r2SCAN meta-GGA run on alpha-aluminum(III) oxide (R-3c), osmium-on-aluminum substitution, net spin 1 μB at charge -2 and 0 μB at charge -3 (remark: one charge is never the lowest (negative U)) finished: offset ΔQ of the potential energy curve minima for charge states -2 and -3 = 6.89 amu^½ Å, maximum atomic displacement between charge states -2 and -3 = 0.76 Å